Simulation summary

formula, case, theory, remark, binding energy of the reactant on the surface before reaction (negative if bound) [eV], "overall reaction energy, separated reactants to separated products [eV]", "reaction energy from the separated reactants to the adsorbed products, before desorption [eV]", desorption energy (E_des) of the gas-phase product [eV]
a-SiO2 with an areal fluorine density of 4.1×10¹⁴ cm⁻², "etch step (*O)SiF3 + F(g) → *O• + SiF4(g) (F• breaking the last Si-O back bond, from the Si side; once the site has reacted with 2 HF), starting geometry around one Si atom: Si-F bonds of 1.56, 1.57 and 1.57 Å, Si-O bond of 1.60 Å, in a cell of 1.45 nm²", RPBE//r2SCAN+rVV10, "not checked against measurements; one patch of a glass that a learned potential made; one site of one small amorphous model; the surface is metastable, as it has a lower form", -0.01, -1.31, -0.96, -0.35